DFT results

Within DD-r²SCANH with spin-orbit coupling, double perovskite Ba₂InO₆Ta is found to have a DD-r²SCANH direct–fundamental gap difference Eg,dir − Eg of 0.00 eV.
Within r²SCAN, from the optical spectrum, hexagonal Ca₂Ge₃Zn₆ (space group P6̄2m, hexagonal) is found to have a plasma frequency of the Drude term of 3.09 eV.
Within DFT-HSE06, rhombohedral BrMn₂Sb (space group R3̄m, rhombohedral) is found to have a theoretical Eg of 1.1 eV.
orthorhombic Cs₂KNaTe₂ (space group Cmcm, orthorhombic) (element: Cs) was studied in PBEsol, harmonic, where its one-dimensional root mean square displacement of cesium atoms at 298 K (PBEsol) equals 0.187 Å.
orthorhombic CFe₂SiU (space group Cmcm, orthorhombic) was studied in DFT-PBEsol, where its cell volume per atom equals 12 Å³ per atom.
tetragonal HgS₄SnTl₂ (space group I4̄2m, tetragonal) was studied in DFT-r2SCAN, where its highest hole effective mass in any crystal direction equals 1.86 m_e, its vertical energy spacing from the valence band edge to the next band below equals 1.03 eV, its minimum interband spacing to the next-higher band over near-edge electron states equals 1.14 eV, its smallest energy separation to the next band among states near the valence band maximum equals 0.77 eV, its abs(Ec↑ − Ec↓) equals 0.00 eV and its magnitude of the exchange splitting of the valence band edge equals 0.00 eV.
Within DFT-r2SCAN, tetragonal C₄N₄PdZn (space group I4̄m2, tetragonal) is found to have a formation energy of 0.2 eV/atom.
trigonal BaGaGeH (space group P3m1, trigonal) was studied in DFT-r2SCAN, where its cell volume per atom equals 21 Å³ per atom.